First-principles data

We ran r2SCAN+rVV10 on the NiAl(110)-supported Zn_3 cluster (bare support) (lowest-energy non-flat-lying structure) and found that its min. d(Zn–Zn), intracluster is 2.44 angstrom, its distance to the nearest surface Ni atom is 2.40 angstrom, its Q$_{Bader}$ of the cluster is 0.10 e, its net Hirshfeld spin moment of the cluster is 0.0 Bohr magnetons and its cluster adhesion energy referenced to the unrelaxed gas-phase cluster in its supported shape (positive means bound) is 4.31 eV.

When the InP(110)-supported Zn_6 cluster (bare support) (lowest-energy non-flat-lying structure) is calculated with r2SCAN+rVV10, the min. d(Zn–Zn), intracluster is 2.37 angstrom, the distance to the nearest surface P atom is 2.31 angstrom, the Q$_{Bader}$ of the cluster is 1.27 e, the net Hirshfeld spin moment of the cluster is 0.0 Bohr magnetons and the cluster adhesion energy referenced to the unrelaxed gas-phase cluster in its supported shape (positive means bound) is 6.23 eV.

We ran PBEsol on the RuO$_{2}$(110)-supported Zn_6 cluster (bare support) (lowest-energy 2D structure, lying flat) (remark: the slab's magnetism may be an artefact) and found that its min. d(Zn–Zn), intracluster is 2.48 angstrom, its distance to the nearest surface O atom is 1.88 angstrom, its Q$_{Bader}$ of the cluster is 3.40 e, its net Hirshfeld spin moment of the cluster is 0.0 Bohr magnetons and its cluster adhesion energy referenced to the unrelaxed gas-phase cluster in its supported shape (positive means bound) is 9.16 eV.

When zinc cluster containing 4 atoms, supported on tantalum(110) (lowest-energy 2D structure, lying flat) is calculated with r2SCAN+rVV10, the min. d(Zn–Zn), intracluster is 2.65 angstrom, the distance to the nearest surface Ta atom is 2.63 angstrom, the Q$_{Bader}$ of the cluster is -1.04 e, the net Hirshfeld spin moment of the cluster is 0.0 Bohr magnetons and the cluster adhesion energy referenced to the unrelaxed gas-phase cluster in its supported shape (positive means bound) is 7.94 eV.